an adlayer of CH2CHCH2 on Si-terminated CoSi2(111), 1.12 nm² cell
functional: optB88-vdW//rev-vdW-DF2
remark: not checked against measurements
E_form per adsorbate (mean, 0.9 nm⁻², reference states CH4(g), H2(g)): 2.53 eV
E_form per adsorbate (mean, 1.8 nm⁻², reference states CH4(g), H2(g)): 2.56 eV
E_form per adsorbate (mean, 2.7 nm⁻², reference states CH4(g), H2(g)): 2.61 eV
E_form per adsorbate (mean, 3.6 nm⁻², reference states CH4(g), H2(g)): 2.66 eV

NH adlayer on the Rh(111) surface, supercell area of 1.01 nm²
functional: optB88-vdW//rev-vdW-DF2
E_form per adsorbate (mean, 15.9 nm⁻², reference states NH3(g), H2(g)): 0.95 eV

layer of surface-bound CHC on a (110) slab of tetragonal MoSi2 terminated by both Mo and Si atoms, supercell area of 1.25 nm²
functional: rev-vdW-DF2
remark: not checked against measurements; the surface itself rearranges
E_form per adsorbate (mean, 5.6 nm⁻², reference states CH4(g), H2(g)): 3.19 eV
E_form per adsorbate (mean, 6.4 nm⁻², reference states CH4(g), H2(g)): 3.38 eV
E_form per adsorbate (mean, 8.8 nm⁻², reference states CH4(g), H2(g)): 3.73 eV

F adlayer on the Mo(321) surface, supercell area of 1.11 nm²
functional: rev-vdW-DF2
mean formation energy per adsorbate at 0.9 per nm², against F2(g): -4.63 eV
mean formation energy per adsorbate at 3.6 per nm², against F2(g): -4.63 eV
mean formation energy per adsorbate at 5.4 per nm², against F2(g): -4.59 eV
mean formation energy per adsorbate at 7.2 per nm², against F2(g): -4.43 eV
mean formation energy per adsorbate at 10.8 per nm², against F2(g): -4.24 eV
mean formation energy per adsorbate at 16.2 per nm², against F2(g): -3.92 eV

overlayer of CH on Si-terminated HfSi(210) (b < c < a setting), supercell area of 1.07 nm²
functional: r2SCAN+rVV10//rev-vdW-DF2
remark: not checked against measurements
E_form per adsorbate (mean, 11.2 nm⁻², reference states CH4(g), H2(g)): 1.68 eV

O* adlayer on Si-terminated ZrSi2(021) (cell axes c < a < b), supercell area of 0.92 nm²
functional: r2SCAN+rVV10//rev-vdW-DF2
remark: not checked against measurements
mean formation energy per adsorbate at 1.1 per nm², against O2(g): -3.96 eV
mean formation energy per adsorbate at 4.4 per nm², against O2(g): -3.85 eV

C2H5* on Al-terminated γ-TiAl(110), supercell area of 1.37 nm²
functional: rev-vdW-DF2
remark: not checked against measurements; the surface itself rearranges; at best metastable in rev-vdW-DF2; may be far too high, as forms that rebuild the surface were set aside
E_form per adsorbate (mean, 9.5 nm⁻², reference states CH4(g), H2(g)): 1.82 eV

Cl adlayer on the W(110) surface, supercell area of 1.14 nm²
functional: r2SCAN+rVV10//rev-vdW-DF2
mean formation energy per adsorbate at 12.3 per nm², against Cl2(g): -2.30 eV
mean formation energy per adsorbate at 14.1 per nm², against Cl2(g): -1.86 eV

overlayer of SiH species on the NiSi(010) slab terminated by both Ni and Si atoms (bulk axes b < a < c), supercell area of 1.16 nm²
functional: RPBE//rev-vdW-DF2
remark: not checked against measurements; a forced packing, past saturation
E_form per adsorbate (mean, 14.7 nm⁻², reference states SiH4(g), H2(g)): 0.17 eV

adlayer of RuCp on Ru/Si-terminated CsCl-type RuSi(110), supercell area of 1.7 nm²
functional: r2SCAN+rVV10//rev-vdW-DF2
remark: not checked against measurements; may be too high, as it was run without spin
mean formation energy per adsorbate at 0.6 per nm², against Ru(s), CH4(g) and H2(g): 5.87 eV
mean formation energy per adsorbate at 1.2 per nm², against Ru(s), CH4(g) and H2(g): 5.89 eV
mean formation energy per adsorbate at 1.8 per nm², against Ru(s), CH4(g) and H2(g): 5.90 eV
mean formation energy per adsorbate at 2.4 per nm², against Ru(s), CH4(g) and H2(g): 5.96 eV
mean formation energy per adsorbate at 2.9 per nm², against Ru(s), CH4(g) and H2(g): 6.03 eV
mean formation energy per adsorbate at 3.5 per nm², against Ru(s), CH4(g) and H2(g): 6.12 eV

Si-terminated IrSi(011) bearing a CN adlayer (axes b < a < c), supercell area of 1.57 nm²
functional: rev-vdW-DF2
remark: not checked against measurements; the surface itself rearranges; at best metastable in rev-vdW-DF2
ΔEf per adsorbate at θ = 12.7 nm⁻² (ref. CH4(g), NH3(g), H2(g)): 3.25 eV

CHC adsorbed on Al-terminated θ-CuAl2(001), supercell area of 1.46 nm²
functional: RPBE//rev-vdW-DF2
remark: not checked against measurements; the surface itself rearranges; lies above a mixture of thinner and denser layers in rev-vdW-DF2
E_form per adsorbate (mean, 4.1 nm⁻², reference states CH4(g), H2(g)): 3.96 eV

adsorbed OH on the Al/Co-terminated (110) surface of CoAl, supercell area of 0.91 nm²
functional: optB88-vdW//rev-vdW-DF2
remark: not checked against measurements; the surface itself rearranges; at best metastable in rev-vdW-DF2
E_form per adsorbate (mean, 15.4 nm⁻², reference states H2O(g), H2(g)): -0.91 eV

(100) facet of δ-Ni2Si (b < a < c setting), Ni-terminated, with adsorbed CH3O, supercell area of 1.05 nm²
functional: optB88-vdW//rev-vdW-DF2
remark: not checked against measurements; the surface itself rearranges
ΔEf per adsorbate at θ = 8.6 nm⁻² (ref. CH4(g), H2O(g), H2(g)): 0.55 eV
ΔEf per adsorbate at θ = 9.6 nm⁻² (ref. CH4(g), H2O(g), H2(g)): 0.63 eV

an adlayer of Cp on Ir(211), 1.82 nm² cell
functional: r2SCAN+rVV10//rev-vdW-DF2
remark: not checked against measurements
E_form per adsorbate (mean, 0.5 nm⁻², reference states CH4(g), H2(g)): 3.54 eV
E_form per adsorbate (mean, 1.1 nm⁻², reference states CH4(g), H2(g)): 3.57 eV
E_form per adsorbate (mean, 1.6 nm⁻², reference states CH4(g), H2(g)): 3.72 eV
E_form per adsorbate (mean, 2.2 nm⁻², reference states CH4(g), H2(g)): 3.81 eV
E_form per adsorbate (mean, 2.7 nm⁻², reference states CH4(g), H2(g)): 4.10 eV
E_form per adsorbate (mean, 3.3 nm⁻², reference states CH4(g), H2(g)): 4.42 eV

MeCp adlayer on the Pt(111) surface, supercell area of 1.29 nm²
functional: RPBE//rev-vdW-DF2
remark: not checked against measurements; a forced packing, past saturation
E_form per adsorbate (mean, 3.9 nm⁻², reference states CH4(g), H2(g)): 8.09 eV

SiF adlayer on the Si-terminated Mo5Si3(110) surface, supercell area of 1.01 nm²
functional: rev-vdW-DF2
remark: not checked against measurements; at best metastable in rev-vdW-DF2
ΔEf per adsorbate at θ = 10.9 nm⁻² (ref. HF(g), SiH4(g), H2(g)): -1.30 eV
ΔEf per adsorbate at θ = 12.9 nm⁻² (ref. HF(g), SiH4(g), H2(g)): -1.14 eV

overlayer of NH on Si-terminated C49-TiSi2(021) (a < c < b setting), supercell area of 1.36 nm²
functional: rev-vdW-DF2
remark: not checked against measurements; the surface itself rearranges
E_form per adsorbate (mean, 14.7 nm⁻², reference states NH3(g), H2(g)): -0.50 eV
E_form per adsorbate (mean, 15.5 nm⁻², reference states NH3(g), H2(g)): -0.45 eV

an adlayer of Cp on Si-terminated tetragonal WSi2(112), 1.24 nm² cell
functional: r2SCAN+rVV10//rev-vdW-DF2
remark: not checked against measurements
E_form per adsorbate (mean, 0.8 nm⁻², reference states CH4(g), H2(g)): 5.49 eV
E_form per adsorbate (mean, 1.6 nm⁻², reference states CH4(g), H2(g)): 5.62 eV
E_form per adsorbate (mean, 2.4 nm⁻², reference states CH4(g), H2(g)): 5.70 eV
E_form per adsorbate (mean, 3.2 nm⁻², reference states CH4(g), H2(g)): 5.73 eV
E_form per adsorbate (mean, 4.0 nm⁻², reference states CH4(g), H2(g)): 5.84 eV
E_form per adsorbate (mean, 4.8 nm⁻², reference states CH4(g), H2(g)): 6.09 eV

NH2 adlayer on the Ni(111) surface, supercell area of 0.85 nm²
functional: r2SCAN+rVV10//rev-vdW-DF2
remark: not checked against measurements
E_form per adsorbate (mean, 9.4 nm⁻², reference states NH3(g), H2(g)): -0.48 eV

an adlayer of NH2 on Al-terminated Al3Ta(110), 1.4 nm² cell
functional: r2SCAN+rVV10//rev-vdW-DF2
remark: not checked against measurements; the surface itself rearranges
E_form per adsorbate (mean, 8.6 nm⁻², reference states NH3(g), H2(g)): -0.88 eV
E_form per adsorbate (mean, 11.5 nm⁻², reference states NH3(g), H2(g)): -0.78 eV
E_form per adsorbate (mean, 12.9 nm⁻², reference states NH3(g), H2(g)): -0.70 eV

overlayer of CH3C on Si-terminated TiSi(210) (b < c < a setting), supercell area of 0.97 nm²
functional: RPBE//rev-vdW-DF2
remark: not checked against measurements
E_form per adsorbate (mean, 7.2 nm⁻², reference states CH4(g), H2(g)): 2.83 eV
E_form per adsorbate (mean, 8.2 nm⁻², reference states CH4(g), H2(g)): 2.94 eV

layer of atomic fluorine adsorbed on the β-Mo2N(001) face terminated by both molybdenum and nitrogen, supercell area of 1.08 nm²
functional: RPBE//rev-vdW-DF2
remark: not checked against measurements
mean formation energy per adsorbate at 0.9 per nm², against F2(g): -3.91 eV
mean formation energy per adsorbate at 3.7 per nm², against F2(g): -3.87 eV
mean formation energy per adsorbate at 5.6 per nm², against F2(g): -3.84 eV
mean formation energy per adsorbate at 9.3 per nm², against F2(g): -3.60 eV
mean formation energy per adsorbate at 11.1 per nm², against F2(g): -3.56 eV
mean formation energy per adsorbate at 13.0 per nm², against F2(g): -3.30 eV

Cl(ad) layer on Sc/Si-terminated ScSi(010) (cell edges c < a < b), supercell area of 1.16 nm²
functional: RPBE//rev-vdW-DF2
remark: not checked against measurements; the surface itself rearranges; the program warned about an electronic state
mean formation energy per adsorbate at 8.6 per nm², against Cl2(g): -2.36 eV
mean formation energy per adsorbate at 10.3 per nm², against Cl2(g): -2.07 eV

Cl adatom layer on HfN(100) terminated by both Hf and N atoms, supercell area of 1.03 nm²
functional: r2SCAN+rVV10//rev-vdW-DF2
remark: not checked against measurements; the program warned about an electronic state
mean formation energy per adsorbate at 8.8 per nm², against Cl2(g): -3.30 eV
mean formation energy per adsorbate at 9.7 per nm², against Cl2(g): -3.10 eV
mean formation energy per adsorbate at 10.7 per nm², against Cl2(g): -2.85 eV

N adatom layer on NiAl(110) terminated by both Al and Ni atoms, supercell area of 0.94 nm²
functional: rev-vdW-DF2
remark: not checked against measurements; the surface itself rearranges; at best metastable in rev-vdW-DF2; may be far too high, as forms that rebuild the surface were set aside
mean formation energy per adsorbate at 14.9 per nm², against N2(g): 0.07 eV

adsorbed CH3C on the Al/Sc-terminated (111) surface of Al3Sc, supercell area of 1.16 nm²
functional: rev-vdW-DF2
remark: not checked against measurements; the surface itself rearranges
E_form per adsorbate (mean, 5.2 nm⁻², reference states CH4(g), H2(g)): 1.93 eV
E_form per adsorbate (mean, 6.0 nm⁻², reference states CH4(g), H2(g)): 1.93 eV
E_form per adsorbate (mean, 8.6 nm⁻², reference states CH4(g), H2(g)): 2.16 eV
E_form per adsorbate (mean, 9.5 nm⁻², reference states CH4(g), H2(g)): 2.21 eV

adsorbed CH3CH(CH2)CH3 on the Al/Rh-terminated (110) surface of RhAl, supercell area of 1.01 nm²
functional: r2SCAN+rVV10//rev-vdW-DF2
remark: not checked against measurements; lies above a mixture of thinner and denser layers in rev-vdW-DF2
E_form per adsorbate (mean, 2.0 nm⁻², reference states CH4(g), H2(g)): 2.53 eV

Cl adatom layer on RuAl(110) terminated by both Al and Ru atoms, supercell area of 1.01 nm²
functional: optB88-vdW//rev-vdW-DF2
remark: not checked against measurements
mean formation energy per adsorbate at 1.0 per nm², against Cl2(g): -2.27 eV
mean formation energy per adsorbate at 3.0 per nm², against Cl2(g): -2.28 eV
mean formation energy per adsorbate at 4.9 per nm², against Cl2(g): -2.27 eV
mean formation energy per adsorbate at 5.9 per nm², against Cl2(g): -2.27 eV
mean formation energy per adsorbate at 7.9 per nm², against Cl2(g): -2.22 eV
mean formation energy per adsorbate at 9.9 per nm², against Cl2(g): -1.95 eV

adlayer of dmpd on Ru(10-11), 1.59 nm² cell, dmpd: 2,4-dimethylpentadienyl
functional: rev-vdW-DF2
remark: not checked against measurements; a forced packing, past saturation
E_form per adsorbate (mean, 3.2 nm⁻², reference states CH4(g), H2(g)): 5.22 eV
E_form per adsorbate (mean, 3.8 nm⁻², reference states CH4(g), H2(g)): 5.88 eV

adlayer of TaCp on N-terminated ε-TaN(10-11), supercell area of 1.12 nm²
functional: optB88-vdW//rev-vdW-DF2
remark: not checked against measurements; a forced packing, past saturation
mean formation energy per adsorbate at 5.4 per nm², against Ta(s), CH4(g) and H2(g): 5.15 eV

BH adlayer on the Cu(111) surface, supercell area of 0.9 nm²
functional: RPBE//rev-vdW-DF2
E_form per adsorbate (mean, 1.1 nm⁻², reference states BH3(g), H2(g)): -0.01 eV
E_form per adsorbate (mean, 6.7 nm⁻², reference states BH3(g), H2(g)): -0.75 eV
E_form per adsorbate (mean, 11.1 nm⁻², reference states BH3(g), H2(g)): -0.73 eV
E_form per adsorbate (mean, 15.5 nm⁻², reference states BH3(g), H2(g)): -0.66 eV
E_form per adsorbate (mean, 18.9 nm⁻², reference states BH3(g), H2(g)): -0.60 eV